Simulation summary

| Compound | Space group | Functional | Magnetic moment [μB per atom] |
|---|---|---|---|
| rhombohedral Cs2NaCoF6 | R-3m, No. 166 | PBE0 | 0.20 |